Simulation summary

Q: What does AK13 give for CuLi₄NF₂ (Immm)?
A: The effective mass of electrons is 0.54 m0.

Task: estimate the GAM result for NaK₂OBr (P4/mmm).
Answer: computed bandgap 1.11 eV

Task: estimate the LDA result for Ga3AlNSb3 (Pmm2).
Answer: formation energy from the elements 0.06 eV atom⁻¹

Q: What does r²SCAN give for RuLaGe₂ (R-3m) (on the lattice of LaNiGe2)?
A: The D(E) averaged from about 0.2 eV below to about 0.2 eV above E_F is 0.544 states/eV per atom, the Fermi velocity averaged over the Fermi surface is 4.505 10⁵ m/s, the orientation-averaged ρλ product is 14.34 10⁻¹⁶ Ω m², the in-plane ρ_0 × λ (⊥ c) is 10.62 10⁻¹⁶ Ω m² and the out-of-plane (c-axis) ρλ product is 48.01 10⁻¹⁶ Ω m².

Q: What does MACE-MPA-0 (machine-learned potential) give for Zr₂ScZn (P4mm)?
A: The atomic volume is 21.1 A^3/atom.

Task: estimate the PET-OMAD-S+D3(BJ) (machine-learned potential) result for Ga₂InAl₂As₅ (Cm) (+2.4% biaxial strain in the (010) plane).
Answer: E_strained − E_unstrained 10.85 meV/atom and average in-plane stress (tensile positive) 3.075 GPa

Task: estimate the LDA result for Ga2SnS (I-42d).
Answer: bulk modulus 57 GPa

Task: estimate the PBEsol result for Rb2Mg2PSb (P4mm).
Answer: frequency of the lowest Γ-point optical mode (negative values denote imaginary frequencies) 63.19 cm^-1

Q: What does PBEsol give for VNbN (P31m)?
A: The formation energy from the elements is -1.05 eV atom⁻¹.

Q: What does vdW-DF3-opt2 give for beta-Si₃N₄ (+2.25% shear strain between [0001] and [11-20])?
A: The E_strained − E_unstrained is 1.619 meV/atom and the τ is 2.178 GPa.

Q: What does LDA give for wurtzite ZnO (+4.5% shear strain between [1-100] and [11-20])?
A: The E_strained − E_unstrained is 3.024 meV/atom and the τ is 1.831 GPa.

Task: estimate the r2SCAN+SOC result for RuTa (Cmmm).
Answer: D(E) averaged from about 0.2 eV below to about 0.2 eV above E_F 0.798 states/eV per atom and Fermi velocity averaged over the Fermi surface 4.557 10⁵ m/s